Simulation summary

1. ZrTa₄C₅ (I4/mmm), (110) slab, 9.0 Å thick film: optB88-vdW work function 3.80 eV [expt.: Ta0.8Zr0.2C (alloy): work function = 4.01 eV (polycrystal, 1800 K, effective work function for A = 120 A/cm2/K2, vacuum hot-pressed, thermionic emission)]
2. SrNi₃Ge₂ (P6₃/mmc), (101̄0) slab, 10.4 Å thick film: HSE06 work function 4.19 eV
3. Mg₂LaPt (Cmcm), (010) slab, 15.5 Å thick film: mBEEF work function 2.67 eV
4. heazlewoodite-type trinickel diselenide, (101̄0) slab, 5.1 Å thick film: HSEsol work function 5.20 eV
5. RhSbS3, Sn substituting for Rh in a sheet, 1 in 8: PBEsol (remark: doubtful) work function 4.95 eV
6. Ru₂CoCu (P6̄m2), (112̄0) slab, 6.5 Å thick film: PBEsol work function 4.61 eV
7. HfCu₂In, slab cut parallel to the (110) plane, ≈9-Å-thick layer: HISS work function 4.70 eV
8. PtAs (P6₃/mmc), (101̄0) slab, 13.4 Å thick film: r2SCAN work function 4.93 eV